Simulation summary

compound & space group & system & theory & result \\
\hline
GaBa₂Sb₂ & Ibam & - & r2SCAN+rVV10 & resistivity times mean free path along worst axis 104 ×10⁻¹⁶ Ω m² \\
Cs3Cd2Cl7 & I4/mmm & - & r2SCAN+rVV10 & hole mass (in the ab plane) 1.3 m_e \\
Np2O2Cl5 & C2/m & 237Np Mössbauer spectrum & DFT-r2SCAN & isomer shift against NpAl2 (Np) -16 mm/s \\
Sr2NiZn6Ga & R-3m & - & DFT-r2SCAN & electrons per atom (filled shells, Ga 4p) 3.7; band centre from the Fermi level (filled shells, Ga 4p) -2.76 eV \\
Zn₄Ni₃Mg & P4/mmm & - & DFT-r2SCAN & mean Bader basin volume (Mg) 5.3 Å³; mean Bader basin volume (Ni) 13.8 Å³; mean Bader basin volume (Zn) 13.6 Å³ \\
IrNi₁₄Fe & Amm2 & - & DFT-r2SCAN & site moments (Fe) 3.12 μB; site moments (Ir) 0.62 μB \\
Pt₇V & I4/mmm & - & DFT-r2SCAN & mean Bader charge (V) 1.44 e; mean Bader charge (Pt) -0.21 e \\
In4GaBi3 & C2/m & - & r2SCAN+rVV10 & electrons per atom (filled shells, Ga 4p) 1.9; band centre from the Fermi level (filled shells, Ga 4p) -3.74 eV; electrons per atom (filled shells, Bi 6s) 1.8; band centre from the Fermi level (filled shells, Bi 6s) -10.78 eV; electrons per atom (filled shells, Bi 6p) 3.0; band centre from the Fermi level (filled shells, Bi 6p) -2.78 eV \\
BaBiO3 & R3 & - & DFT-r2SCAN & distance to the next valence band 0.93 eV \\
DySm₅N₆ & C2/m & - & DFT-r2SCAN & volume 16 Å³/atom \\
AgPd₃ & Imm2 & - & DFT-r2SCAN & states at the Fermi level per eV per atom of its element (Pd 4d) 1.26; states at the Fermi level per eV per atom of its element (Ag 4d) 0.069 \\
Co₂FeV₂ & Cmc2₁ & - & DFT-r2SCAN & plasma frequency 2.09 eV; rms Fermi velocity 1.82 ×10⁵ m/s; resistivity times mean free path 22.0 ×10⁻¹⁶ Ω m²; lowest plasma frequency 0.97 eV; highest plasma frequency 2.92 eV; resistivity times mean free path along best axis 12.4 ×10⁻¹⁶ Ω m² \\
KCaInCl6 & P-31c & - & r2SCAN+rVV10 & field gradient Vzz (Cl) 10.4 ×10²¹ V/m²; field gradient's asymmetry (Cl) 0.43; quadrupole coupling size (Cl) 20.6 MHz; highest NQR line (Cl) 10.6 MHz \\
LiGe & I4₁/amd & - & DFT-r2SCAN & states at the Fermi level per eV per atom of its element (Ge 4s) 0.041; states at the Fermi level per eV per atom of its element (Ge 4p) 0.34 \\
Ba3Ga2Al2 & Immm & - & DFT-r2SCAN & electrons per atom (filled shells, Ba 5p) 6.0; band centre from the Fermi level (filled shells, Ba 5p) -13.96 eV; electrons per atom (filled shells, Ga 4s) 1.3; band centre from the Fermi level (filled shells, Ga 4s) -5.83 eV; electrons per atom (filled shells, Ga 4p) 3.0; band centre from the Fermi level (filled shells, Ga 4p) -1.24 eV \\
Ga₇Zn₃ & C2/m & - & DFT-r2SCAN & reflectance (450 nm) 92 %; reflectance (550 nm) 93 %; reflectance (633 nm) 92 %; reflectance (650 nm) 92 % \\